{"compound": "interstitial N near the interface of amorphous Al2O3 on amorphous InGaZnO4", "system": "1.1 Å into the amorphous InGaZnO4 from interface 1, bonded to 1 Ga + 2 O at charge +3, bonded to 1 Al + 1 Ga + 1 O + 1 Zn at charge -1", "method": "TASK", "remark": "one site in one model; shallow levels aren't counted; a more oxidized form may be more stable", "stable defect charge at EF − EV = 0, with EV that of a-InGaZnO4 [e]": 3, "q(EF = E_CBM), a-InGaZnO4 [e]": -1}
{"compound": "interstitial O near the interface of amorphous SiO2 on amorphous InGaZnO4 (model 2)", "system": "0.4 Å into the amorphous SiO2 from interface 2, bonded to 2 O at charge +2, bonded to 1 Si + 2 Zn at charge -2", "method": "DFT-HSE06", "remark": "one site in one model; shallow levels aren't counted; includes a wider rearrangement of the stack; the defect moves or rebonds away from this site", "stable defect charge at EF − EV = 0, with EV that of a-InGaZnO4 [e]": 2, "q(EF = E_CBM), a-InGaZnO4 [e]": -2}